Calculated properties

crystal	space group	method	wavelength (dip in reflectance) [nm]	reflectance (dip in reflectance) [%]
ScMgPdAu	No. 216	r2SCAN meta-GGA	400	31